Computed values

Formula  Symmetry  Method  Atomic volume [Å³ per atom]
Ca2Al2Se5  Ima2  r2SCAN0  24.3